DFT results

Si-I, (S_Si + Cl_i) complex, charge 0, spin 1/2, about Cs symmetry, nucleus: Si with 4 Si at 2.34 to 2.36 Å, 3.44 Å from the atom with the most spin, mean of 2 alike by PBEsol on HSE06 geometries (remark: the isotropic part lacks core polarization) → isotropic hyperfine constant a(²⁹Si) -17.4 MHz, ²⁹Si anisotropic hyperfine parameter b (with A∥ = a + 2b) 0.52 MHz
Ir(111), with a quarter layer of O in fcc hollows (2×2), N atom (bonded to 2 C and Zr; one of 2 alike) of intact adsorbed Zr(NMe2)4, coverage 0.98 per nm² by r²SCAN on r²SCAN+rVV10 geometries → ground-state QTAIM charge of N -1.29 e, Bader charge on N in the core-hole state, including the charge of the hole -1.20 e, Bader electrons gained by the adsorbate upon core-hole creation (overestimates the charge transfer) 0.57, max–min spread in initial-state N 1s chemical shifts among like atoms 0.07 eV